Computed values

H loss from adsorbed cyclo[CCCHCHCH] to give adsorbed cyclo[CCCCHCH] and adsorbed H on Sc/Si-terminated ScSi(010) (axes ordered c < a < b)
functional: r²SCAN+rVV10//rev-vdW-DF2
remark: the same calculation in rev-vdW-DF2 missed its lab check; the barrier may be too low, as DFT didn't follow the whole path
activation barrier from the adsorbed reactant: 1.43 eV

elementary step AlH(CH3)Cl* → AlH(CH3)* + Cl* at the Al/Rh-terminated (110) surface of RhAl
functional: optB88-vdW//rev-vdW-DF2
remark: the same calculation in rev-vdW-DF2 missed its lab check
activation barrier from the adsorbed reactant: 0.15 eV
energy of the transition state relative to the gas-phase reactant: -2.43 eV

reaction H2* → 2 H* on Al-terminated RuAl(100) precovered with 1.9 tmm per nm², 1.07 nm² cell, tmm: trimethylenemethane
functional: rev-vdW-DF2
remark: this method missed its lab check on clean surfaces' barriers
activation barrier from the adsorbed reactant: 0.79 eV
reverse activation barrier from the separately adsorbed products: 1.08 eV
energy of the transition state relative to the gas-phase reactant: 0.72 eV
energy of the transition state less that on the clean surface, both relative to the gas: -0.09 eV

the reaction cyclo[CCCHCHCH]* → CCHCHCHC* on Mo/Si-terminated tetragonal MoSi2(110)
functional: rev-vdW-DF2
remark: this method missed its lab check; a much lower path may exist
activation barrier from the adsorbed reactant: 1.97 eV

cyclo[C(CH2CH3)(SiI)CHCHCHCH]* dissociation to (EtCp)* and SiI* over Si-terminated IrSi(011) (indexed with b < a < c)
functional: rev-vdW-DF2
remark: this method missed its lab check
activation barrier from the adsorbed reactant: 0.97 eV

reaction Ta(N(CH3)2)2(NH)* → Ta(N(CH3)2)2* + NH* on N-terminated ε-TaN(10-11)
functional: optB88-vdW//rev-vdW-DF2
remark: the same calculation in rev-vdW-DF2 missed its lab check; the saddle has no imaginary mode on a rigid slab; the barrier may be too low, as DFT didn't follow the whole path
activation barrier from the adsorbed reactant: 1.24 eV

the reaction cyclo[C(CHCH3)CHCHCHCH]* → cyclo[C(CHCH2)CHCHCHCH]* + H* on Al/Co-terminated CoAl(110)
functional: optB88-vdW//rev-vdW-DF2
remark: the same calculation in rev-vdW-DF2 missed its lab check
activation barrier from the adsorbed reactant: 0.41 eV
energy of the transition state relative to the gas-phase reactant: -1.82 eV

elementary step SiF3N(CH3)2* → N(CH3)2* + SiF3* over the Si termination of C49-TiSi2(021) indexed with a < c < b
functional: RPBE//rev-vdW-DF2
remark: DFT didn't follow the whole path; the reactant is unbound in this method, so this means little
activation barrier from the adsorbed reactant: 1.30 eV

the reaction Ta(CH3)3Cl2* → Ta(CH3)3Cl* + Cl* on Al-terminated Al3Ta(110)
functional: r²SCAN+rVV10//rev-vdW-DF2
remark: the same calculation in rev-vdW-DF2 missed its lab check; an adsorbed state has a lower form, perhaps behind a barrier
activation barrier from the adsorbed reactant: 0.36 eV

the reaction Hf(N(CH3)2)* → Hf(CH3NCH2)* + H* on Hf/N-terminated HfN(100)
functional: r²SCAN+rVV10//rev-vdW-DF2
remark: the same calculation in rev-vdW-DF2 missed its lab check; the program warned about an electronic state; the barrier may be too low, as DFT didn't follow the whole path
activation barrier from the adsorbed reactant: 0.58 eV

decomposition of adsorbed CH3CH2C(C)(O)CHCC to adsorbed CH3CH2C(C)O and adsorbed CHCC on the Ru(10-15) surface
functional: rev-vdW-DF2
remark: this method missed its lab check
activation barrier from the adsorbed reactant: 0.90 eV

the reaction BHCl* → BCl* + H* on Mo(321)
functional: rev-vdW-DF2
remark: this method missed its lab check
activation barrier from the adsorbed reactant: 0.30 eV

the reaction CHCHCHCHCHO* → CHCHCCHCHO* + H* on Cu(111)
functional: RPBE//rev-vdW-DF2
activation barrier from the adsorbed reactant: 1.02 eV

Al–amidinate bond cleavage on Al/Ni-terminated NiAl(110) (Al(iPr-amd)(CH3)2* → Al(CH3)2* + iPr-amd*), iPr-amd: N,N'-diisopropylacetamidinate
functional: r²SCAN+rVV10//rev-vdW-DF2
remark: the same calculation in rev-vdW-DF2 missed its lab check
activation barrier from the adsorbed reactant: 0.04 eV
energy of the transition state relative to the gas-phase reactant: -0.83 eV

decomposition of adsorbed CHCHO to adsorbed HCO and adsorbed CH on the Rh(211) surface
functional: optB88-vdW//rev-vdW-DF2
remark: the same calculation in rev-vdW-DF2 missed its lab check
activation barrier from the adsorbed reactant: 0.95 eV

Ti(CH3)(NH3)Cl3(ads) → Ti(CH3)Cl3(ads) + NH3(ads) on mixed-terminated (N/Ti) TiN(100)
functional: rev-vdW-DF2
remark: this method missed its lab check; only an estimate, as no saddle converged
activation barrier from the adsorbed reactant: 0.74 eV

cleavage of hydrogen from surface-bound CHNH, with HCN and H both staying adsorbed, on Al3Ti(110) terminated by aluminum
functional: rev-vdW-DF2
remark: this method missed its lab check
activation barrier from the adsorbed reactant: 1.03 eV

NH_ads → H_ads + N_ads on θ-CuAl2(001), Al-terminated
functional: r²SCAN+rVV10//rev-vdW-DF2
remark: the same calculation in rev-vdW-DF2 missed its lab check
activation barrier from the adsorbed reactant: 2.03 eV

SiH3I* ⟶ SiH2I* + H* at the Ni-terminated (100) facet of δ-phase Ni2Si (lattice constants b < a < c)
functional: optB88-vdW//rev-vdW-DF2
remark: the same calculation in rev-vdW-DF2 missed its lab check; it probably has a faster way to split
activation barrier from the adsorbed reactant: 0.01 eV
energy of the transition state relative to the gas-phase reactant: -2.10 eV

the reaction CH3CH2NHCH3* → CH3NHCH2CH2* + H* on Ni/Si-terminated NiSi(111)
functional: r²SCAN+rVV10//rev-vdW-DF2
remark: the same calculation in rev-vdW-DF2 missed its lab check
activation barrier from the adsorbed reactant: 1.38 eV
energy of the transition state relative to the gas-phase reactant: -0.41 eV

CH2CO* dissociation to CH2C* + O* at the (211) surface of iridium
functional: rev-vdW-DF2
remark: this method missed its lab check
activation barrier from the adsorbed reactant: 0.53 eV
energy of the transition state relative to the gas-phase reactant: -1.68 eV

surface reaction CH3CH2CH* → CH3CH2C* + H* on the Al-terminated γ-TiAl(110) surface
functional: r²SCAN+rVV10//rev-vdW-DF2
remark: the same calculation in rev-vdW-DF2 missed its lab check; the slab's lower magnetic state isn't used
activation barrier from the adsorbed reactant: 0.45 eV

the reaction Nb(CH3)3Cl2* → Nb(CH2)(CH3)2Cl2* + H* on Si-terminated NbSi2(10-12)
functional: rev-vdW-DF2
remark: this method missed its lab check; the barrier may be too low, as DFT didn't follow the whole path
activation barrier from the adsorbed reactant: 0.49 eV
energy of the transition state relative to the gas-phase reactant: -1.23 eV

H scission step AlH2(N(CH3)3)* → AlH(N(CH3)3)* + H* on the (0001) facet of Co
functional: rev-vdW-DF2
remark: this method missed its lab check
activation barrier from the adsorbed reactant: 0.05 eV